DFT results

La2NiPt6Ge in C2/m by r²SCAN → absorption of a small sphere in water (400 to 700 nm) 15 μm²/μm³, absorption of a small sphere in water (700 to 1350 nm) 3.9 μm²/μm³
Ca-Pt-Ga compound CaPt2Ga in R-3m, No. 166 by r²SCAN → interband ε2 (3 eV) 9.2, interband ε2 (5 eV) 5.9
Cs2GaVBr6 (cesium gallium vanadium bromide) in Fm-3m, No. 225 by r2SCAN+U+rVV10 → electron density of states mass 9.1 m_e, effective density of conduction states at 300 K 6.9e+20 per cm³, distance to the next conduction band of its spin 0.99 eV, hole mass 0.53 m_e, hole density of states mass 0.93 m_e, effective density of valence states at 300 K 2.3e+19 per cm³
ScCm2NbO7 in Imma, No. 74 by r²SCAN → formation energy -3.47 eV/atom
Cs6SnCl8 (cesium tin chloride) in R-3, No. 148 by r2SCAN+rVV10 → hole mass (in the ab plane) 19 m_e
CmMnPO in P4/nmm, No. 129 by r²SCAN → nearest neighbours (Cm–O) 2.31 Å, nearest neighbours (Mn–P) 2.42 Å
Sr-Ti-Ir-Al compound SrTiIr2Al in I-4m2, No. 119 by r²SCAN → mean Bader charge (Sr) 1.35 e, mean Bader charge (Ti) 1.40 e, mean Bader charge (Ir) -2.31 e, mean Bader charge (Al) 1.86 e
Fe-Pd-Cu compound FePd4Cu3 in P4/mmm, No. 123 by r²SCAN → formation energy -0.16 eV/atom